Computed values

rev-vdW-DF2 gives an ordered monolayer of the phosphonic acid C11H25O3P (R-PO(OH)2 → RPO3H* + ½ H2, R = undecyl) on adsorbate-free Cu(111) surface (5.21 molecules per nm², 2 per cell) (remark: not checked against measurements) a reaction energy per molecule relative to the uncoated surface and gas-phase molecules (negative = favorable) of -2.15 eV, a monolayer formation energy per unit area from the uncoated surface and the gas (negative if favourable) of -11.2 eV/nm² and a work function Φ of the uncoated substrate of 5.07 eV.
BEEF-vdW on rev-vdW-DF2 geometries gives an ordered monolayer of the alcohol C8H18O (R-OH → RO* + H*, R = octyl, H* on a surface anion) on clean (1̄11) surface of monoclinic HfO₂ (4.58 molecules per nm², 2 per cell) (remark: not checked against measurements; protons moved, so the layer isn't quite the equation's product) a reaction energy per molecule relative to the uncoated surface and gas-phase molecules (negative = favorable) of -1.37 eV.
optB88-vdW on rev-vdW-DF2 geometries predicts that an ordered monolayer of the sulfonic acid C8H18O3S (R-SO3H → RSO3* + H*, R = octyl, H* on a surface anion) on clean Cu₂O(111) (4.84 molecules per nm², 3 per cell) (remark: not checked against measurements; a non-stoichiometric surface may be more stable; not every molecule is bonded to the surface; protons moved, so the layer isn't quite the equation's product; includes a rearrangement of the surface) has a reaction energy per molecule relative to the uncoated surface and gas-phase molecules (negative = favorable) of -2.58 eV.
optB88-vdW on rev-vdW-DF2 geometries gives an ordered monolayer of the carboxylic acid C13H10O2 (R-COOH → RCOO* + ½ H2, R = biphenyl-4-yl) on bare W(110) (3.54 molecules per nm², 1 per cell) (remark: not checked against measurements; a carboxylate has bent over, and binds through its carbon too) a reaction energy per molecule relative to the uncoated surface and gas-phase molecules (negative = favorable) of -3.01 eV.
rev-vdW-DF2 predicts that an ordered monolayer of the thiol C12H26S (R-SH → RS* + ½ H2, R = dodecyl) on adsorbate-free Ta(110) surface (5.21 molecules per nm², 2 per cell) (remark: not checked against measurements) has a reaction energy per molecule relative to the uncoated surface and gas-phase molecules (negative = favorable) of -3.53 eV, a monolayer formation energy per unit area from the uncoated surface and the gas (negative if favourable) of -18.4 eV/nm² and a work function Φ of the uncoated substrate of 5.06 eV.
BEEF-vdW on rev-vdW-DF2 geometries predicts that an ordered monolayer of the aminosilane C12H29NSi (O-H* + R-SiMe2(NMe2) → O-SiMe2R* + HNMe2, R = octyl) on hydroxylated α-quartz SiO₂(0001) (9.7 geminal silanols/nm²) (3.25 molecules per nm², 2 per cell) (remark: not checked against measurements) has a reaction energy per molecule relative to the uncoated surface and gas-phase molecules (negative = favorable) of -0.39 eV.
rev-vdW-DF2 predicts that an ordered monolayer of the alcohol C4H10O (R-OH → RO* + H*, R = butyl, H* on a surface anion) on bare anatase TiO2(101) (5.17 molecules per nm², 2 per cell) (remark: not checked against measurements; protons moved, so the layer isn't quite the equation's product) has a reaction energy per molecule relative to the uncoated surface and gas-phase molecules (negative = favorable) of -1.15 eV and a monolayer formation energy per unit area from the uncoated surface and the gas (negative if favourable) of -6.0 eV/nm².
optB88-vdW on rev-vdW-DF2 geometries predicts that an ordered monolayer of the carboxylic acid C19H38O2 (R-COOH → RCOO* + ½ H2, R = octadecyl) on adsorbate-free Ir(111) surface (5.24 molecules per nm², 1 per cell) (remark: not checked against measurements; a thicker slab probably binds a little more strongly) has a reaction energy per molecule relative to the uncoated surface and gas-phase molecules (negative = favorable) of -2.77 eV.
BEEF-vdW on rev-vdW-DF2 geometries predicts that an ordered monolayer of the carboxylic acid C13H26O2 (R-COOH → RCOO* + H*, R = dodecyl, H* on a surface anion) on clean (001) surface of monoclinic WO₃ (1.84 molecules per nm², 1 per cell) (remark: not checked against measurements; protons moved, so the layer isn't quite the equation's product) has a reaction energy per molecule relative to the uncoated surface and gas-phase molecules (negative = favorable) of -1.60 eV.
r²SCAN+rVV10 on rev-vdW-DF2 geometries gives an ordered monolayer of the amine C18H39N (R-NH2 → RNH2*, R = octadecyl) on bare Co(0001) (4.76 molecules per nm², 1 per cell) (remark: not checked against measurements) a reaction energy per molecule relative to the uncoated surface and gas-phase molecules (negative = favorable) of -2.26 eV and a work function Φ of the uncoated substrate of 5.12 eV.
rev-vdW-DF2 predicts that an ordered monolayer of the carboxylic acid C19H38O2 (R-COOH → RCOO* + ½ H2, R = octadecyl) on adsorbate-free Au(111) surface (4.58 molecules per nm², 1 per cell) (remark: not checked against measurements; without the herringbone reconstruction) has a reaction energy per molecule relative to the uncoated surface and gas-phase molecules (negative = favorable) of -1.20 eV, a monolayer formation energy per unit area from the uncoated surface and the gas (negative if favourable) of -5.5 eV/nm² and a work function Φ of the uncoated substrate of 5.44 eV.
r²SCAN+rVV10 on rev-vdW-DF2 geometries predicts that an ordered monolayer of the thiol C18H38S (R-SH → RS* + H*, R = octadecyl, H* on a surface anion) on clean AlN(101̄0) (2.59 molecules per nm², 2 per cell) (remark: not checked against measurements) has a reaction energy per molecule relative to the uncoated surface and gas-phase molecules (negative = favorable) of -4.62 eV.
optB88-vdW on rev-vdW-DF2 geometries gives an ordered monolayer of the alcohol C12H26O (R-OH → RO* + H*, R = dodecyl, H* on a surface anion) on pristine α-Al₂O₃(0001) (3.41 molecules per nm², 2 per cell) (remark: not checked against measurements) a reaction energy per molecule relative to the uncoated surface and gas-phase molecules (negative = favorable) of -3.10 eV.
rev-vdW-DF2 predicts that an ordered monolayer of the carboxylic acid C9H18O2 (R-COOH → RCOO* + H*, R = octyl, H* on a surface anion) on clean (1̄11) surface of monoclinic ZrO₂ (4.51 molecules per nm², 2 per cell) (remark: not checked against measurements) has a reaction energy per molecule relative to the uncoated surface and gas-phase molecules (negative = favorable) of -2.49 eV and a monolayer formation energy per unit area from the uncoated surface and the gas (negative if favourable) of -11.2 eV/nm².
r²SCAN+rVV10 on rev-vdW-DF2 geometries predicts that an ordered monolayer of the thiol C7H8S (R-SH → RS* + ½ H2, R = benzyl) on bare Ru(0001) (3.97 molecules per nm², 2 per cell) (remark: not checked against measurements) has a reaction energy per molecule relative to the uncoated surface and gas-phase molecules (negative = favorable) of -2.78 eV and a work function Φ of the uncoated substrate of 5.18 eV.
rev-vdW-DF2 gives an ordered monolayer of the carboxylic acid C19H38O2 (R-COOH → RCOO* + ½ H2, R = octadecyl) on adsorbate-free Mo(110) surface (3.58 molecules per nm², 1 per cell) (remark: not checked against measurements; a carboxylate has bent over, and binds through its carbon too) a reaction energy per molecule relative to the uncoated surface and gas-phase molecules (negative = favorable) of -3.93 eV and a monolayer formation energy per unit area from the uncoated surface and the gas (negative if favourable) of -14.0 eV/nm².
optB88-vdW on rev-vdW-DF2 geometries gives an ordered monolayer of the phosphonic acid C12H27O3P (R-PO(OH)2 → RPO3H* + ½ H2, R = dodecyl) on adsorbate-free Ag(111) surface (3.47 molecules per nm², 1 per cell) (remark: not checked against measurements) a reaction energy per molecule relative to the uncoated surface and gas-phase molecules (negative = favorable) of -2.53 eV.
rev-vdW-DF2 predicts that an ordered monolayer of the phosphonic acid C4H11O3P (R-PO(OH)2 → RPO3H* + ½ H2, R = butyl) on clean TiN(100) (4.48 molecules per nm², 2 per cell) (remark: not checked against measurements) has a reaction energy per molecule relative to the uncoated surface and gas-phase molecules (negative = favorable) of -3.30 eV, a monolayer formation energy per unit area from the uncoated surface and the gas (negative if favourable) of -14.8 eV/nm² and a work function Φ of the uncoated substrate of 3.19 eV.
BEEF-vdW on rev-vdW-DF2 geometries gives an ordered monolayer of the phosphonic acid C7H9O3P (R-PO(OH)2 → RPO3H* + H*, R = benzyl, H* on a surface anion) on bare wurtzite ZnO(10-10) (2.98 molecules per nm², 1 per cell) (remark: not checked against measurements) a reaction energy per molecule relative to the uncoated surface and gas-phase molecules (negative = favorable) of -3.22 eV.